[HSE06] cesium scandium sulfide CsScS2 (P63/mmc, hexagonal), (11-20) facet, 5.7 Å film: valence band maximum below the vacuum level = 4.3 eV
[HSE06] intermetallic YIrZn (100) (Cmcm, orthorhombic), 6.2 Å film (remark: doubtful: it includes the strain energy of another functional's geometry): γ_surf = 1.4 J m⁻²
[r2SCAN+D3(BJ)] tantalum niobium molybdenum selenide Ta2NbMoSe8 (Imm2, orthorhombic), phosphorus substituting for selenium (site 4 of 4), 1 in 16: lattice constant a = 3.423 Å, b lattice parameter = 25.69 Å, unit cell dimension c = 5.931 Å, average nearest-neighbor distance at the 3-coordinate dopant site = 2.401 Å, atomic volume change ΔΩ/Ω0 = -0.159 %
[WC] tantalum vanadium tungsten carbide Ta4V5WC5 (P3m1, trigonal), zirconium substituting for tantalum (site 2 of 4), 25% Zr: near-Fermi-level density of states (DOS, window half-width ≈ 0.4 eV) = 0.550 states/eV per atom
[vdW-DF2] HfTeSe4 (P2/m, monoclinic), 2D sheet, 4 layers: electron affinity χ = 5.0 eV
[r2SCAN] intermetallic TaMoFe4 (F-43m, cubic), manganese substituting for molybdenum, 1 in 4: lattice constant a = 6.812 Å, average nearest-neighbor distance at the 16-coordinate dopant site = 2.844 Å, atomic volume change ΔΩ/Ω0 = -0.429 %
[PBEsol] Sr2CuS2O (Immm, orthorhombic) (remark: doubtful: the cell and its end members may not have kept one structure): alloy formation enthalpy from the Immm parent compounds Sr2CuO3 and Sr2CuS3 = 57.56 meV/atom
[HSE06] cubic CaSiO3 perovskite, palladium substituting for calcium, 1 in 8: net spin magnetic moment per cell = 2 μB, largest atomic spin magnetic moment = 1.532 μB
[r2SCAN] sodium platinum sulfide Na2PtS2 (Cmc21, orthorhombic), (100) facet, 5.3 Å film: average nearest-neighbor distance = 2.485 Å, film thickness (nucleus to nucleus) = 4.034 Å, shortest nearest-neighbor distance = 2.237 Å
[HSE06] Au4Sn2Bi3 (C2/m), (100) surface, 11.8 Å film: calculated band-gap energy = 0.0 eV
[HISS] francium lithium arsenide FrLi2As (Pmmn, orthorhombic), (010) facet, 17.6 Å film: calculated Eg^dir = 1.239 eV
[PBEsol] radium strontium fluoride RaSr2F6 (I4/mmm, tetragonal), neutral interstitial hydrogen atom, 36-atom cell: calculated largest energy gap near the Fermi level = 3.037 eV, calculated energy of the lowest unoccupied state relative to the highest occupied state = 3.037 eV
[r2SCAN] AlB2As3 (100) (I-4m2, tetragonal), 3.5 Å film: calculated band-gap energy = 0.9 eV
[HSE06] intermetallic Ti2WIn (P4/mmm, tetragonal), neutral indium vacancy, 32-atom cell: near-Fermi-level density of states (DOS, window half-width ≈ 0.4 eV) = 0.494 states/eV per atom
[r2SCAN+rVV10] intermetallic Hf2Ni4ZnAl (10-10) (P-3m1, trigonal), 3.5 Å film: γ_surf = 2.9 J m⁻²
[r2SCAN] La3GeSe2 (Immm, orthorhombic), neutral lanthanum self-interstitial, 30-atom cell: near-Fermi-level density of states (DOS, window half-width ≈ 0.4 eV) = 0.457 states/eV per atom
[r2SCAN] MoPt4 (I4/m): lattice constant a = 6.237 Å, unit cell dimension c = 3.905 Å, theoretical density = 19.16 g cm⁻³, average nearest-neighbor distance = 2.743 Å, shortest nearest-neighbor distance = 2.739 Å
[PBEsol] cesium palladium bromide CsPdBr3 (C2/c, monoclinic), (110) facet, 12.7 Å film: γ_surf = 0.1 J m⁻²
[PBEsol] intermetallic HfRhNiZn (100) (I-4m2, tetragonal), 10.1 Å film: workfunction = 4.3 eV
[N12] platinum aluminum germanide Pt7AlGe2 (I4/mmm, tetragonal): calculated band-gap energy = 0.0 eV
[PBEsol] intermetallic Ta2NbNi3Al6 (Cm, monoclinic), neutral aluminum vacancy (site 4 of 6), 36-atom cell: near-Fermi-level density of states (DOS, window half-width ≈ 0.4 eV) = 0.685 states/eV per atom
[HSE06] GeSi13 (P1, triclinic), neutral antisite germanium on the silicon sublattice (site 4 of 7), 42-atom cell, Ge-rich (remark: doubtful: it includes the strain energy of another functional's geometry): E_f = 0.0 eV
[PBEsol] Ca2Pd6Sn (P-3m1), (0001) surface, 6.0 Å film: near-Fermi-level density of states (DOS, window half-width ≈ 0.2 eV) = 0.285 states/eV per atom
[SOGGA] intermetallic SrAuZn (Pnma, orthorhombic): near-Fermi-level density of states (DOS, window half-width ≈ 0.4 eV) = 0.567 states/eV per atom
[HISS] intermetallic MoRh2 (001) (Pnma, orthorhombic), 4.1 Å film: calculated band-gap energy = 0.0 eV; vs experiment: bulk MoRh2 (ε, hexagonal, P63/mmc): band gap 0 eV (a metal, no gap)
[PBEsol] PtCu3Al3 (R3m), neutral Al vacancy (next to 6 Al and 6 Cu), 28-atom cell, from the pure elements: E_f = 1.5 eV
[v2-sregTM] intermetallic Ta2Cu3Ga (P2/m, monoclinic): near-Fermi-level density of states (DOS, window half-width ≈ 0.4 eV) = 0.748 states/eV per atom
[HSE12] intermetallic Zr2Pt2Ga (010) (C2/c, monoclinic), 8.4 Å film (remark: doubtful: it includes the strain energy of another functional's geometry): γ_surf = 1.9 J m⁻²
[r2SCAN+D3(BJ)] ZrSn2S3Se3 (P3m1), As substituting for S (site 3 of 3), 1 in 12: substitution energy E_sub = 2.0 eV
[r2SCAN] Pb7S2Se5 (C2/m, monoclinic), phosphorus substituting for sulfur, 1 in 6: lattice constant a = 7.486 Å, b lattice parameter = 4.307 Å, unit cell dimension c = 24.86 Å, average nearest-neighbor distance at the 6-coordinate dopant site = 2.915 Å, atomic volume change ΔΩ/Ω0 = -0.598 %
[HSE06] intermetallic Ca3PdIn3Sn2 (10-10) (P-62m, hexagonal), 13.1 Å film (remark: doubtful: it includes the strain energy of another functional's geometry): γ_surf = 0.8 J m⁻²
[r2SCAN] intermetallic Y4Pd3Cu (Pmm2, orthorhombic), neutral antisite palladium on the copper sublattice, 32-atom cell: mean outward NN displacement Δr around the defect = 0.013 Å, largest host-atom relaxation distance = 0.074 Å